DFT results

PBEsol predicts that BaCuAs in P63/mmc (remark: without LO-TO splitting) has a highest optical phonon frequency at Γ of 187 cm-1.